Calculated properties

| compound | space group | case | functional | remark | result |
|---|---|---|---|---|---|
| anatase TiO2 with 2 In for Ti and 1 O vacancy in 8 formula units | - | lowest arrangement found, stress-free, space group P1, the ideal anatase cell's axes a ≤ b, single domain at 0 K and fixed strain | GGA-PBEsol | the same calculation in r2SCAN+rVV10 missed its lab check; the anatase cell is probably only metastable; the anatase cell is partly reconstructed | minimum principal static relative permittivity 14.6; middle eigenvalue of ε<sub>static</sub> 19.4; largest principal zero-frequency dielectric constant 29.0 |
| O vacancy in amorphous In–Ga–Zn–O with a cation ratio In:Ga:Zn of 1:1:4 | - | 156-atom sample no. 3, Fermi level at the conduction band minimum, against ½O2 | HSE06 (relaxed in HSE06) | a learned potential made the glass; not checked against measurements | formation energy at the most stable site in charge state +2 2.46 eV; formation energy at the most stable site in charge state 0 2.38 eV |
| Ru growth on Ru(10-15) by thermal ALD with alternating pulses of Ru(acac)3 and Si<sub>2</sub>H<sub>6</sub> | - | doses: 10 Pa for 2 s then 100 Pa for 10 s, with 5 s purges, acac: acetylacetonate | a mean-field microkinetic model on optB88-vdW//rev-vdW-DF2 (worse than guessing on published processes) | this model missed its lab check; every site acts as a step edge in the model; the precursor already loosens a ligand as it lands; the model has no sink for the precursor's carbon, so any that stays limits growth; saturation is unsure, as dense layers rebuild the surface; no growth of Ru, with solid Ru2Si3 favoured; that may be false, as this functional puts deposition too far uphill | net number of Ru atoms deposited per unit area per cycle at 200 °C 0.00 atoms/nm²; net number of Ru atoms deposited per unit area per cycle at 300 °C 0.00 atoms/nm²; net number of Ru atoms deposited per unit area per cycle at 400 °C 0.00 atoms/nm² |
| hexagonal wurtzite ZnO | - | (0001) film at -2% biaxial strain | r²SCAN | not checked against measurements | open-circuit LA velocity along c, v<sub>L</sub>^D 6.88 km s⁻¹ |
| a-InGaZnO<sub>4</sub> model prepared by cooling at 3 K/ps | - | Zn atom (bonded to 5 O; 3.83 Å from the defect) at an O vacancy (charge 0; the missing O was bonded to 1 In, 1 Ga and 2 Zn; nearest metals In at 1.5 Å, Ga at 1.8 Å, Zn at 2.2 Å, Zn at 2.7 Å and Ga at 3.5 Å) | HSE06 on r2SCAN geometries | such values missed their lab check; a learned potential made the glass; includes a lasting rearrangement of the glass | QCC C_Q for Zn-67 21.3 MHz |
| hydroxylated α-cristobalite SiO<sub>2</sub>(101) (single silanols, 4.9 OH/nm²) | - | band of the bend of OH bonded to Si (the higher in wavenumber of 2 such; one mode per cell) at the reacting site after the step O-H* + SiPh(OMe)3 → O-SiPh(OMe)2* + MeOH, 1.6 nm² cell | GGA-PBEsol | not checked against measurements; the product may have lower forms | IR intensity per cell with the field normal to the surface 7.3 km/mol |
| bare TiN(100) | - | reaction Mo(PhEt)2 → Mo(PhEt)* + PhEt* (Mo(PhEt)2 = bis(ethylbenzene)molybdenum) at a full inhibitor layer of aniline (bound by aniline → C6H6N* + ½ H2; 4.5 per nm²), less one molecule per cell,, 1.78 nm² cell | r2SCAN+rVV10 | not checked against measurements; from a constrained structure, not a true saddle | activation barrier from the adsorbed state 5.29 eV |
| otherwise H-covered Ge(001)-2×1, with its top layer of Si | - | band of the Si-H stretch of SiH2 bonded to two Ge (the higher in wavenumber of 2 such; one mode per cell) at the reacting site before the step Cl* + H* → HCl(g) (with both atoms from the first of two neighbouring top atoms that aren't dimerised (SiH-Cl and SiH-H); each site atom also has an outer H), 2.6 nm² cell | GGA-PBEsol | - | average interatomic distance in the bonds that stretch 1.500 Å |
| surface-hydroxylated m-HfO<sub>2</sub>(001) (7.6 OH_br/nm²) | - | N atom (in C6H16HfN2; bonded to 2 C and Hf, and to Hf of the surface) of the adsorbed product of the step O-H* + O-Hf(NEtMe)3* → (O)2Hf(NEtMe)2* + HNEtMe (earlier: Hf(NEtMe)4 binds at O-H and loses NEtMe as HNEtMe), coverage 0.95 per nm² | r2SCAN ΔSCF on r2SCAN+rVV10 geometries | its lab check passed, but had no case like this; the product may have lower forms | BE(N 1s) relative to E<sub>vac</sub> of the surface prior to adsorption (single-line experimental calibration) 402.83 eV |
| Ru_4 cluster on the bare WC(0001) surface with W as the outermost layer | - | lowest flat-lying form | r2SCAN+rVV10 | - | minimum intra-cluster Ru-Ru bond length 2.59 Å; nearest-neighbour distance to surface W 2.49 Å; Σq_Bader over the cluster atoms -1.81 e; Σm_Hirshfeld over the cluster atoms (spin only) 0.6 μB; binding energy of the cluster to the surface, relative to the free cluster in the same frozen geometry (positive if bound) 16.54 eV |
| amorphous mixed oxide of indium, gallium and zinc in the atomic proportions 1:3:2 | - | O atom (of a hydroxyl; neighbours Ga at 1.94 Å (which has 5 O), Zn at 2.00 Å (4 O); H at 0.969 Å; 0.97 Å from the defect) at interstitial H (charge -1; as a hydroxyl; nearest metals Ga at 2.4 Å, Zn at 2.5 Å, In at 3.1 Å, Ga at 3.4 Å and Zn at 3.7 Å) | r2SCAN ΔSCF | a learned potential made the glass; it may ionize in a larger cell; metals trap two of the electrons, and in HSE06 such forms are almost never as stable as charge +1; without the cell's charged background, about 0.2 eV higher per unit of positive charge | O 1s BE shift vs. mean O BE of the defect-free film 1.13 eV |
| amorphous In-Ga-Zn oxide (In:Ga:Zn = 3:1:2) | - | In atom (bonded to 5 O; 3.17 Å from the defect) at an O vacancy (charge +2; the missing O was bonded to 2 In and 2 Zn; nearest metals Zn at 2.1 Å, In at 2.4 Å, In at 2.5 Å, Zn at 2.5 Å and In at 3.2 Å) | HSE06 on r2SCAN geometries | such values missed their lab check, which had only other elements; a learned potential made the glass | C_Q (e²qQ/h) of ¹¹⁵In -343 MHz |
| hydroxylated bixbyite Y2O3(111), with 3.1 bridging OH per nm² | - | - | HSE06//r2SCAN+rVV10 | a thin slab's edges, which may be those of its other face | vacuum-aligned VBM energy -5.77 eV |
| reaction of the F⁻ anion with InF<sub>2</sub>(H<sub>2</sub>O)–OIn(OH)<sub>2</sub>(H<sub>2</sub>O) (model compound for In<sub>2</sub>O<sub>3</sub>) that cleaves the In–O linkage in water | - | 3 further explicit waters, etchant at 1 mol/L, a path on which the metal first binds the new group | B3LYP-D4/C-PCM | this method missed its lab check; the metal has fewer neighbors than in many solids, so may react far more easily than its film; the metal may hold too few waters; ωB97M-V's barriers on metals are below measured ones; forms with a further bridge, which can be much lower, were left out | Gibbs free energy increase at 25 °C between the two points that define the ωB97M-V barrier 50.5 kJ mol⁻¹ |
| Sr-doped monoclinic HfO<sub>2</sub> (P21/c) with Sr on 6.25% of cation sites and charge-compensating vacancies on 3.12% of O sites | - | clamped to the polar phase's (111) plane at +2% biaxial strain, in its own lowest orientation, one quasi-random Hf30Sr2O62 cell | r2SCAN+rVV10 | - | mean Z* of Sr 2.64 e; mean Z* of Hf 5.10 e; mean Z* of O -2.55 e |
| cubic InP (indium phosphide) | F-43m | In-site B impurity at the Lomer edge dislocation with P core, Burgers vector 1/2⟨110⟩, line along ⟨110⟩, glide plane (001), core structure: 5/7 ring, one defect per 16.7 Å of line | HSE06 on r2SCAN geometries | the same calculation in r2SCAN missed its lab check in Si; the crystal between the cell's cores is strongly sheared | binding energy to the dislocation (positive = attractive) at a Fermi level 0.44 eV above the VBM 1.55 eV; binding energy to the dislocation (positive = attractive) at a Fermi level 0.91 eV above the VBM 1.55 eV |
| wurtzite Al0.75Sc0.25N with Zn on 6.25% of the cation sites and compensating vacancies on 2.08% of the N sites | - | stress-free, one quasi-random Al33Sc12Zn3N47 cell | HSE | not checked against measurements | lattice parameter a 3.238 Å; cell parameter c 5.033 Å |
| adsorbed Ta(NH)I on ε-TaN(10-11) (N termination) | - | - | r2SCAN+rVV10//rev-vdW-DF2 | the same calculation in rev-vdW-DF2 missed its lab check | formation energy taking Ta(s), HI(g), NH<sub>3</sub>(g) and H<sub>2</sub>(g) as the reference states -3.53 eV |
| amorphous mixed oxide of indium, gallium and zinc in the atomic proportions 4:2:3 | - | Zn atom (bonded to 5 O; 3.45 Å from the defect) at an O vacancy holding one H (charge +1; as H on metal; the missing O was bonded to 2 In and 1 Ga; nearest metals Ga at 1.7 Å, In at 2.2 Å, In at 2.3 Å, Zn at 2.7 Å and Zn at 3.5 Å) | LAK on r2SCAN geometries | such values missed their lab check; a learned potential made the glass; the sign means little, as η is near 1 | QCC C_Q for Zn-67 14.8 MHz |
| the reaction cyclo[CH(SiH)CHCHCHCH]* → (Cp)* + SiH* on Si-terminated IrSi(011) (axes b < a < c) | - | - | rev-vdW-DF2 | the saddle has no imaginary mode on a rigid slab | r(Si···C) of the scissile bond in the transition structure 2.18 Å; net Bader charge of the adsorbate at the transition state -0.27 e; zero-point energy correction to the forward activation energy -0.04 eV |
| Σ9 (221)[1-10] symmetric tilt grain boundary in fluorite CoSi2 | - | - | PBEsol + Landauer transport | the same calculation in r2SCAN missed its lab check on pure metals' clean boundaries | RA product 1.88 fΩ m²; 1 − T̄ (T̄ = mean electron transmission probability) 60.7 %; specific Landauer conductance (per unit area) 0.3223 ×10¹⁵ S/m² |
| clean AlN(10-10) surface | - | C atom (bonded to 3 H and Si; C-Si 1.87 Å) of intact adsorbed SiMe2(NMe2)2, coverage 1.08 per nm² | r2SCAN on r2SCAN+rVV10 geometries | at best metastable, as a reacted form is lower | C Bader charge (ground state) -0.75 e; final-state Bader charge of C, including the core-hole charge -1.41 e; gain in QTAIM electron population of the adsorbate due to the core hole (exaggerates the charge transfer) 0.15 |
| 2H-WSe2 | P63/mmc | P on Se's site next to interstitial H, 2H polytype, at the measured lattice, charge 0, C3v symmetry, local vibrational mode: the 2nd highest of 4, a bend or wag of H across its bond to P, 2-fold degenerate | r²SCAN | - | harmonic frequency 640 cm-1; harmonic vibrational frequency ω calculated with the smaller number of displacements used for comparing DFT functionals 642 cm-1; harmonic frequency with the defect's H replaced by D 476 cm-1 |
| gaseous HfF2 | - | name: hafnium difluoride | B2GP-PLYP-D3(BJ)//ωB97X-D3(BJ) | not checked against measurements | anion vertical electron detachment energy (VEDE) 1.09 eV |